Computed values

Task: estimate the r2SCAN+U result for RaSrCo2O6 (Amm2).
Answer: average electron effective mass 19.00 mₑ

Task: estimate the r2SCAN+rVV10 result for K3Ho3US8 (R-3m).
Answer: average electron effective mass 11.00 mₑ

Q: What does r2SCAN+rVV10 give for Rb3La3HfS8 (R-3m)?
A: The average electron effective mass is 0.72 mₑ.

Q: What does r2SCAN meta-GGA give for GeO2 (C2/c)?
A: The average electron effective mass is 0.38 mₑ.

Task: estimate the r2SCAN+rVV10 result for Y2GeCl2 (R-3m).
Answer: average electron effective mass 0.36 mₑ

Q: What does r2SCAN meta-GGA give for Na2CaSbH (P4/mmm)?
A: The average electron effective mass is 0.47 mₑ.

Q: What does r2SCAN meta-GGA give for zinc silicate (Zn2SiO4) (I-42m)?
A: The average electron effective mass is 0.38 mₑ.

Task: estimate the r2SCAN meta-GGA result for Ca3Ti2O7 (Pbcn).
Answer: average electron effective mass 1.10 mₑ

Q: What does r2SCAN+rVV10 give for rocksalt thallium(I) chloride?
A: The average electron effective mass is 0.35 mₑ.
Experiment gives TlCl (CsCl structure, Pm-3m) an electron mass of 0.56 m_e (polaron mass, R point).

Task: estimate the r2SCAN+rVV10 result for NpHI2 (Cm).
Answer: average electron effective mass 2.60 mₑ

Task: estimate the r2SCAN+U result for Bi2MnF12 (P1).
Answer: average electron effective mass 3.40 mₑ

Q: What does r2SCAN+rVV10 give for Ba2CuO2Br (R-3m)?
A: The average electron effective mass is 1.10 mₑ.

Task: estimate the r2SCAN+U result for Mn3TiO6 (P1).
Answer: average electron effective mass 2.80 mₑ

Task: estimate the r2SCAN meta-GGA result for BiAlO3 (Pmc2_1).
Answer: average electron effective mass 0.36 mₑ

Task: estimate the r2SCAN+U result for FePaMoO6 (P-31c).
Answer: average electron effective mass 1.30 mₑ

Task: estimate the r2SCAN+rVV10 result for C4H2ClF6N3O (P-1).
Answer: average electron effective mass 5.00 mₑ